Ti3Pd5 intermetallic [P4/mmm, no. 123], W_Pd defect (next to 5 Pd and 5 Ti), 1 of 20 replaced; DFT (PBEsol); ΔE_sub 2.8 eV
lead oxide Pb3O4 [Pbam, no. 55], Be_Pb defect (site 2 of 2), 1 of 12 replaced; vdW-DF3-opt1; ΔE_sub -1.7 eV